{"formula": "PtAl", "sg": "P2₁3, #198", "case": "O at a vacancy of Pt near Pt on Al's site", "xc": "r2SCAN", "relaxation volume (216-site supercell) [Å³]": 2.6, "distance from the defect atom to the nearest Al atom [Å]": 1.83, "Bader charge of the O defect atom [e]": -1.74}
{"formula": "α-Al₂O₃", "case": "Mg–N complex (Mg_{Al}–N_{O}), in its lowest form at each charge", "xc": "HSE06", "remark": "not checked against measurements", "relaxation volume (charge -1, Fermi level at the valence band top) [Å³]": 7.1, "relaxation volume (charge -1, Fermi level at the conduction band bottom) [Å³]": -1.1}
{"formula": "rhombohedral LaAlO3", "sg": "R-3c", "case": "Hf on Al's site next to interstitial H, in its lowest form at each charge", "xc": "DD-r2SCAN", "remark": "rough, as the host's stress is far from linear; not checked against measurements", "relaxation volume (charge +1, Fermi level at the valence band top) [Å³]": 19.8, "relaxation volume (charge +1, Fermi level at the conduction band bottom) [Å³]": 18.5}
{"formula": "wurtzite AlN", "sg": "P63mc", "case": "S on N's site next to a vacancy of N, in its lowest form at each charge", "xc": "r2SCAN", "remark": "not checked against measurements", "relaxation volume (charge 0) [Å³]": 13.3, "slope of the formation energy with tensile biaxial strain in the (001) plane (charge 0) [meV/%]": -228, "slope of the formation energy with tensile strain under uniaxial stress along [100] (charge 0, minimum over orientations) [meV/%]": -132, "slope of the formation energy with tensile strain under uniaxial stress along [100] (charge 0, maximum over orientations) [meV/%]": -38}
{"formula": "4H-SiC", "case": "C–S complex (C_{Si}–S_{C}), in its lowest form at each charge", "xc": "r2SCAN", "remark": "not checked against measurements", "relaxation volume (charge +1, Fermi level at the valence band top) [Å³]": 2.1, "relaxation volume (charge +1, Fermi level at the conduction band bottom) [Å³]": 2.4, "slope of the formation energy with tensile biaxial strain in the (001) plane (charge +1, Fermi level at the valence band top) [meV/%]": -146, "slope of the formation energy with tensile strain under uniaxial stress along [100] (charge +1, Fermi level at the valence band top, minimum over orientations) [meV/%]": -102, "slope of the formation energy with tensile strain under uniaxial stress along [100] (charge +1, Fermi level at the valence band top, maximum over orientations) [meV/%]": 29}
{"formula": "GaAs", "case": "C–Li complex (C_{As}–Liᵢ), in its lowest form at each charge", "xc": "DD-r2SCAN", "relaxation volume (charge 0) [Å³]": -19.0, "slope of the formation energy with tensile biaxial strain in the (001) plane (charge 0) [meV/%]": 102, "slope of the formation energy with tensile strain under uniaxial stress along [110] (charge 0, minimum over orientations) [meV/%]": 47, "slope of the formation energy with tensile strain under uniaxial stress along [110] (charge 0, maximum over orientations) [meV/%]": 53}
{"formula": "AlAs", "case": "Mn incorporated on the Al sublattice (Mn_{Al}), in its lowest form at each charge", "xc": "DD-r2SCAN", "remark": "not checked against measurements", "relaxation volume (charge +1, Fermi level at the valence band top) [Å³]": 3.0, "relaxation volume (charge +1, Fermi level at the conduction band bottom) [Å³]": 0.0, "slope of the formation energy with tensile biaxial strain in the (001) plane (charge +1, Fermi level at the valence band top) [meV/%]": -15, "slope of the formation energy with tensile strain under uniaxial stress along [110] (charge +1, Fermi level at the valence band top, minimum over orientations) [meV/%]": -19, "slope of the formation energy with tensile strain under uniaxial stress along [110] (charge +1, Fermi level at the valence band top, maximum over orientations) [meV/%]": 4}
{"formula": "monoclinic ZrO2", "sg": "P21/c", "case": "Ca on Zr's site next to Ta on Zr's site, in its lowest form at each charge", "xc": "DD-r2SCAN", "remark": "not checked against measurements", "relaxation volume (charge -1, Fermi level at the valence band top) [Å³]": 4.2, "relaxation volume (charge -1, Fermi level at the conduction band bottom) [Å³]": 3.8, "slope of the formation energy with tensile biaxial strain in the (001) plane (charge -1, Fermi level at the valence band top) [meV/%]": -82, "slope of the formation energy with tensile strain under uniaxial stress along [100] (charge -1, Fermi level at the valence band top) [meV/%]": -59}
{"formula": "diamond cubic Si", "sg": "Fd-3m", "case": "In on Si's site next to Se on Si's site, in its lowest form at each charge", "xc": "DD-r2SCAN", "relaxation volume (charge +1, Fermi level at the valence band top) [Å³]": 16.0, "relaxation volume (charge +1, Fermi level at the conduction band bottom) [Å³]": 13.2, "slope of the formation energy with tensile biaxial strain in the (001) plane (charge +1, Fermi level at the valence band top) [meV/%]": -125, "slope of the formation energy with tensile strain under uniaxial stress along [110] (charge +1, Fermi level at the valence band top, minimum over orientations) [meV/%]": -63, "slope of the formation energy with tensile strain under uniaxial stress along [110] (charge +1, Fermi level at the valence band top, maximum over orientations) [meV/%]": -53}
{"formula": "TiAlN₂", "sg": "I4₁/amd, #141", "case": "S interstitial (Sᵢ), another low site, S takes a site of N and pushes that atom out, S next to 3 Al and 3 Ti and 3 N, host N displaced off the lattice sites, 0.07 Å from the nearest ideal N site", "xc": "r2SCAN", "remark": "rough, from a coarse k-mesh", "relaxation volume [Å³]": 21.8}
{"formula": "β-Si₃N₄", "case": "Hf–O complex (Hf_{Si}–O_{N}), in its lowest form at each charge", "xc": "DD-r2SCAN", "remark": "not checked against measurements", "relaxation volume (charge +1, Fermi level at the valence band top) [Å³]": 10.2, "relaxation volume (charge +1, Fermi level at the conduction band bottom) [Å³]": 12.4, "slope of the formation energy with tensile biaxial strain in the (001) plane (charge +1, Fermi level at the valence band top) [meV/%]": -244, "slope of the formation energy with tensile strain under uniaxial stress along [100] (charge +1, Fermi level at the valence band top, minimum over orientations) [meV/%]": -156, "slope of the formation energy with tensile strain under uniaxial stress along [100] (charge +1, Fermi level at the valence band top, maximum over orientations) [meV/%]": -3}
{"formula": "Zr", "sg": "P6₃/mmc, #194", "case": "C–vacancy complex, C next to 6 Zr", "xc": "r2SCAN", "remark": "rough, from a coarse k-mesh", "relaxation volume [Å³]": -0.7}
{"formula": "hafnon (HfSiO₄)", "case": "Ti–vacancy complex (Ti_{Hf}–V_{Si}), in its lowest form at each charge", "xc": "r2SCAN", "remark": "not checked against measurements", "relaxation volume (charge -3, Fermi level at the valence band top) [Å³]": 6.4, "relaxation volume (charge -3, Fermi level at the conduction band bottom) [Å³]": -5.5}
{"formula": "wurtzite GaN", "sg": "P63mc", "case": "Cd on Ga's site next to Si on Ga's site, in its lowest form at each charge", "xc": "HSEsol", "remark": "not checked against measurements", "relaxation volume (charge +1, Fermi level at the valence band top) [Å³]": 3.0, "relaxation volume (charge +1, Fermi level at the conduction band bottom) [Å³]": 8.9, "slope of the formation energy with tensile biaxial strain in the (001) plane (charge +1, Fermi level at the valence band top) [meV/%]": -72, "slope of the formation energy with tensile strain under uniaxial stress along [100] (charge +1, Fermi level at the valence band top, minimum over orientations) [meV/%]": -66, "slope of the formation energy with tensile strain under uniaxial stress along [100] (charge +1, Fermi level at the valence band top, maximum over orientations) [meV/%]": 9}
{"formula": "polar orthorhombic HfO₂", "sg": "Pca2₁, #29", "case": "Ti–H complex (Ti_{Hf}–Hᵢ), in its lowest form at each charge", "xc": "HSE06", "remark": "not checked against measurements", "relaxation volume (charge +1, Fermi level at the valence band top) [Å³]": -3.1, "relaxation volume (charge +1, Fermi level at the conduction band bottom) [Å³]": -1.7, "slope of the formation energy with tensile biaxial strain in the (001) plane (charge +1, Fermi level at the valence band top) [meV/%]": 82, "slope of the formation energy with tensile strain under uniaxial stress along [100] (charge +1, Fermi level at the valence band top) [meV/%]": -2}
{"formula": "NbB₂", "sg": "P6/mmm, #191", "case": "O diffusing interstitially, at the highest saddle for diffusion in three dimensions, O next to 2 B and 3 Nb", "xc": "r2SCAN", "remark": "the real crystal is probably full of vacancies, unlike this ideal one; rough, from a coarse k-mesh", "relaxation volume [Å³]": 10.4}